Simulation summary

[r2SCAN-D4//ωB97X-D3(BJ)] dissociative ionization of gas-phase CoHF2 by electron impact to give CoF2⁺ + H + 2e⁻ (remark: not checked against measurements): 0 K thermochemical limit for the reaction = 12.26 eV
[B2GP-PLYP-D3(BJ)//ωB97X-D3(BJ)] the gas-phase dissociative ionization e⁻ + FeF3 → FeF2 + F⁺ + 2 e⁻ (remark: not checked against measurements): 0 K thermochemical limit for the reaction = 20.73 eV
[r2SCAN-D4//ωB97X-D3(BJ)] the gas-phase ion-pair formation e⁻ + 4-MeOC6H4NH2 → C6H6NO⁺ (SMILES Nc1ccc([O])cc1) + CH3⁻ + e⁻, parent molecule: 4-methoxyaniline (remark: not checked against measurements): 0 K thermochemical limit for the reaction = 9.43 eV
[r2SCAN-D4//ωB97X-D3(BJ)] the gas-phase dissociative electron attachment e⁻ + CrO2H2 → Cr(O)H2⁻ + O (remark: not checked against measurements; the double hybrid and the other functionals disagree): 0 K thermochemical limit for the reaction = 3.53 eV
[PBE0-D3(BJ)//ωB97X-D3(BJ)] dissociative (e,2e) reaction of gas-phase PtCl4 leading to neutral PtCl3 and the Cl⁺ ion (remark: not checked against measurements): 0 K thermochemical limit for the reaction = 14.92 eV
[PBE0-D3(BJ)//ωB97X-D3(BJ)] gas-phase dissociative ionization e⁻ + Cu(OtBu) → Cu + OtBu⁺ (rearranged) + 2 e⁻ (remark: not checked against measurements): 0 K thermochemical limit for the reaction = 8.32 eV
[CCSD(T)//ωB97X-D3(BJ)] gas-phase dissociative electron attachment e⁻ + SiMe3(OEt) → SiMe2(OEt) + CH3⁻ (remark: not checked against measurements): 0 K thermochemical limit for the reaction = 3.93 eV
[CCSD(T)//ωB97X-D3(BJ)] electron-impact dissociative attachment of GeBr3I gas forming GeBr3 and I⁻ (remark: not checked against measurements): 0 K thermochemical limit for the reaction = -0.53 eV
[B2GP-PLYP-D3(BJ)//ωB97X-D3(BJ)] gas-phase ion-pair formation e⁻ + Ru(EtCp)Me(CO)2 → RuMe(CO)2⁺ + EtCp⁻ + e⁻ (remark: not checked against measurements): 0 K thermochemical limit for the reaction = 10.09 eV
[CCSD(T)//ωB97X-D3(BJ)] dissociative ionization of gaseous InH2(AsH3) by electron impact to give InH2 + AsH3⁺ + 2 e⁻ (remark: not checked against measurements): 0 K thermochemical limit for the reaction = 9.94 eV
[PBE0-D3(BJ)//ωB97X-D3(BJ)] gas-phase dissociative ionization e⁻ + ZrCl4(PMe3) → ZrCl4 + PMe3⁺ + 2 e⁻ (remark: not checked against measurements): 0 K thermochemical limit for the reaction = 8.68 eV
[r2SCAN-D4//ωB97X-D3(BJ)] dissociative ionization of gas-phase GaCl(OH)2 by electron impact to give Ga(OH)2⁺ + Cl + 2e⁻ (remark: not checked against measurements): 0 K thermochemical limit for the reaction = 12.12 eV
[B2GP-PLYP-D3(BJ)//ωB97X-D3(BJ)] the gas-phase dissociative ionization e⁻ + SiH3(dmae) → SiH2(dmae)⁺ + H + 2 e⁻, dmae: 2-dimethylaminoethoxo (remark: not checked against measurements): 0 K thermochemical limit for the reaction = 8.08 eV
[r2SCAN-D4//ωB97X-D3(BJ)] gas-phase dissociative electron attachment e⁻ + AlHMe → AlH + CH3⁻ (remark: not checked against measurements): 0 K thermochemical limit for the reaction = 2.23 eV
[B2GP-PLYP-D3(BJ)//ωB97X-D3(BJ)] gas-phase ion-pair formation e⁻ + GeCl3(OtBu) → GeCl3⁻ + OtBu⁺ (rearranged) + e⁻ (remark: not checked against measurements): 0 K thermochemical limit for the reaction = 5.83 eV
[r2SCAN-D4//ωB97X-D3(BJ)] electron-impact fragmentation of Ru(CO)3(PH3) gas into the anion Ru(CO)2(PH3)⁻ and the cation CO⁺ (remark: not checked against measurements): 0 K thermochemical limit for the reaction = 14.40 eV
[r2SCAN-D4//ωB97X-D3(BJ)] electron-impact dissociative attachment of InCl2 gas forming InCl and Cl⁻ (remark: not checked against measurements): 0 K thermochemical limit for the reaction = -1.52 eV
[B2GP-PLYP-D3(BJ)//ωB97X-D3(BJ)] gas-phase dissociative electron attachment e⁻ + Cu(acac)(N2) → Cu(N2) + acac⁻, acac: acetylacetonato (remark: not checked against measurements; a ligand is only loosely held, with no true bond): 0 K thermochemical limit for the reaction = 1.55 eV
[B2GP-PLYP-D3(BJ)//ωB97X-D3(BJ)] gas-phase dissociative ionization e⁻ + GeMeCl → GeMe + Cl⁺ + 2 e⁻ (remark: not checked against measurements): 0 K thermochemical limit for the reaction = 17.02 eV
[B2GP-PLYP-D3(BJ)//ωB97X-D3(BJ)] gas-phase ion-pair formation e⁻ + WO(OMe) → WO⁻ + OCH3⁺ (rearranged) + e⁻ (remark: not checked against measurements): 0 K thermochemical limit for the reaction = 10.77 eV
[r2SCAN-D4//ωB97X-D3(BJ)] gas-phase dissociative electron attachment e⁻ + ZnEt(nPr) → ZnEt⁻ + nPr (remark: not checked against measurements): 0 K thermochemical limit for the reaction = 1.93 eV
[PBE0-D3(BJ)//ωB97X-D3(BJ)] dissociative ionization of gaseous Ir(CO)(PF3) by electron impact to give Ir(CO) + PF3⁺ + 2 e⁻ (remark: not checked against measurements): 0 K thermochemical limit for the reaction = 13.10 eV
[CCSD(T)//ωB97X-D3(BJ)] electron-induced heterolytic cleavage GeHF2Cl → GeHF2⁺ + Cl⁻ in the gas phase (remark: not checked against measurements): 0 K thermochemical limit for the reaction = 9.57 eV
[CCSD(T)//ωB97X-D3(BJ)] gas-phase dissociative ionization e⁻ + PMe2(NCO) → PMe(NCO)⁺ + CH3 + 2 e⁻ (remark: not checked against measurements): 0 K thermochemical limit for the reaction = 10.89 eV
[B2GP-PLYP-D3(BJ)//ωB97X-D3(BJ)] the gas-phase dissociative electron attachment e⁻ + C3H6 → CH3CCH2 + H⁻, parent molecule: propene (remark: not checked against measurements): 0 K thermochemical limit for the reaction = 3.99 eV
[ωB97M-V//ωB97X-D3(BJ)] dissociative electron ionisation of an isolated Y(SiH3)3 molecule into Y(SiH3)2⁺, neutral SiH3 and 2 outgoing electrons (remark: not checked against measurements; a ground state's spin is unsure): 0 K thermochemical limit for the reaction = 8.70 eV
[r2SCAN-D4//ωB97X-D3(BJ)] gas-phase dissociative ionization e⁻ + La(iPrCp)2 → La(iPrCp) + iPrCp⁺ (rearranged) + 2 e⁻ (remark: not checked against measurements; a ground state's spin is unsure): 0 K thermochemical limit for the reaction = 11.06 eV
[PBE0-D3(BJ)//ωB97X-D3(BJ)] gas-phase dissociative electron attachment e⁻ + SbEt2 → SbEt⁻ + C2H5 (remark: not checked against measurements): 0 K thermochemical limit for the reaction = 1.06 eV
[B2GP-PLYP-D3(BJ)//ωB97X-D3(BJ)] the gas-phase dissociative electron attachment e⁻ + AlMe2(NHtBu) → AlMe(NHtBu)⁻ + CH3 (remark: not checked against measurements): 0 K thermochemical limit for the reaction = 2.58 eV
[PBE0-D3(BJ)//ωB97X-D3(BJ)] gas-phase dissociative electron attachment e⁻ + IrCp(CNMe) → IrCp + CNMe⁻ (as loosely held pieces), CNMe: methyl isocyanide (remark: not checked against measurements; a ground state's spin is unsure): 0 K thermochemical limit for the reaction = 3.42 eV
[CCSD(T)//ωB97X-D3(BJ)] the gas-phase dissociative ionization e⁻ + CrO2(NH2)2 → CrO2(NH2) + NH2⁺ + 2 e⁻ (remark: not checked against measurements; some of this molecule's thresholds have a large triples correction; a structure keeps a stray imaginary mode; spin-contaminated): 0 K thermochemical limit for the reaction = 14.13 eV
[r2SCAN-D4//ωB97X-D3(BJ)] electron-impact dissociative attachment of SbCl3(NH3) gas forming SbCl2(NH3) and Cl⁻ (remark: not checked against measurements): 0 K thermochemical limit for the reaction = -0.09 eV